ordered In0.5Ga0.5AlS3 [Cm, No. 8] was studied in PET-OMAD-S (machine-learned potential), where its cell volume per atom equals 19.9 Å3/atom. As substituting for Si (site 5 of 6) in Ge2Si3 [R3m] (1 in 24) was studied in MACE-MPA-0 (machine-learned potential), where its substitutional energy equals 0.05 eV. Within GGA-PBEsol, a (110)-oriented slab of ThSiO4 (≈13 Å thick, O → S substitution at the outermost O sites) is found to have an E_vac − E_VBM of 5.95 eV. Within MACE-MPA-0 (machine-learned potential), a neutral lanthanum antisite on the aluminum site (3-fold site) in Al3La3N2O6 [Cm, No. 8] (28-atom supercell, elemental reference states) is found to have a defect formation enthalpy ΔHf of -0.47 eV. A neutral missing phosphorus atom in a sheet of WCu2P2Cl2 (28-atom supercell, elemental reference states) was studied in r2SCAN meta-GGA, where its defect formation enthalpy ΔHf equals 1.56 eV. The (100) surface plane of wurtzite-derived ZnSiN2 (film thickness 13.1 Å) was studied in r2SCAN meta-GGA, where its calculated minimum direct band gap equals 2.485 eV. Within GGA-PBEsol, the (11-20) surface of SnGeSeTe [R3m] (6.3 Å film) is found to have an EA of 4.22 eV. A potassium-on-silver substitution in NaCl-type AgCl (sublattice concentration 1/16) was studied in GGA-PBEsol, where its unit-cell parameter a equals 5.493 Å, its mean dopant–neighbour distance over the 6 closest atoms equals 2.918 Å and its volumetric strain based on volume per atom equals 2.690 %. A neutral Cu vacancy in MgCu2ZrC2 [P4/mmm] (24-atom cell, from the pure elements) was studied in MACE-MPA-0 (machine-learned potential), where its defect formation enthalpy ΔHf equals 1.43 eV. Within GGA-PBEsol, a neutral molybdenum antisite on the hafnium site (6-fold site) in MoHfN2 [P3, No. 143] (supercell size: 36 atoms) is found to have an average DOS within approximately ±0.4 eV of the Fermi level of 0.304 states/eV per atom. A neutral missing tungsten atom in WGe2 [I4/mmm, No. 139] (W-rich limit, 27-atom supercell) was studied in revTPSS (remark: doubtful: it includes the strain energy of another functional's geometry), where its defect formation enthalpy ΔHf equals 1.79 eV. Within GGA-PBEsol, In2AlScO6 [R3, No. 146] is found to have a heat of formation of -2.48 eV atom⁻¹. Within GGA-PBEsol, Cd2PbSn5Se2Te6 [Fmmm, No. 69] is found to have a density of 6.995 g/cm3, a ⟨dNN⟩ of 3.014 Å, a unit-cell parameter a of 8.702 Å, a unit-cell parameter b of 12.33 Å, a cell length c of 17.25 Å and an average distance between Pb and its 6 nearest neighbours of 3.154 Å. The (11-20) surface plane of Be2CaAs2 [P-3m1, No. 164] (film thickness 5.7 Å) was studied in HSE06 hybrid DFT, where its calculated minimum direct band gap equals 1.782 eV. A carbon-on-boron substitution in hexagonal ReB2 [P6_3/mmc, No. 194] (sublattice concentration 1/16) was studied in LAK, where its average DOS within approximately ±0.4 eV of the Fermi level equals 0.173 states/eV per atom. Within r2SCAN meta-GGA, Al2InGa9N12 [Cm] (remark: doubtful: it includes the strain energy of another functional's geometry) is found to have a mixing energy relative to InGa3N4 and AlGa3N4 in the Cm structure of -8.909 meV atom⁻¹.